tetragonal Ag<sub>2</sub>ZnSiO<sub>4</sub> in I-4 was studied in DFT (r2SCAN), where its electrons per atom (filled shells, Ag 4d) equals 9.9, its band centre from the valence band top (filled shells, Ag 4d) equals -1.76 eV, its electrons per atom (filled shells, Zn 3d) equals 9.9, its band centre from the valence band top (filled shells, Zn 3d) equals -4.73 eV, its electrons per atom (filled shells, Si 3p) equals 0.9 and its band centre from the valence band top (filled shells, Si 3p) equals -5.00 eV.
Within DFT (r2SCAN), orthorhombic Ni<sub>3</sub>As in Cmcm is found to have an electrons per atom (filled shells, Ni 3d) of 8.9, a band centre from the Fermi level (filled shells, Ni 3d) of -2.03 eV, an electrons per atom (filled shells, As 4s) of 1.7, a band centre from the Fermi level (filled shells, As 4s) of -12.54 eV, an electrons per atom (filled shells, As 4p) of 3.8 and a band centre from the Fermi level (filled shells, As 4p) of -5.29 eV.
CaAl2Te4 in Cccm was studied in r2SCAN+rVV10, where its electrons per atom (filled shells, Al 3p) equals 1.8, its electrons per atom (filled shells, Te 5s) equals 1.7, its band centre from the valence band top (filled shells, Te 5s) equals -10.57 eV, its electrons per atom (filled shells, Te 5p) equals 4.6 and its band centre from the valence band top (filled shells, Te 5p) equals -2.06 eV.
Within r2SCAN+rVV10, monoclinic BiSb<sub>7</sub> in Pm is found to have an electrons per atom (filled shells, Bi 6s) of 1.9, a band centre from the Fermi level (filled shells, Bi 6s) of -11.30 eV, an electrons per atom (filled shells, Bi 6p) of 3.0, a band centre from the Fermi level (filled shells, Bi 6p) of -3.37 eV, an electrons per atom (filled shells, Sb 5s) of 1.8 and a band centre from the Fermi level (filled shells, Sb 5s) of -9.48 eV.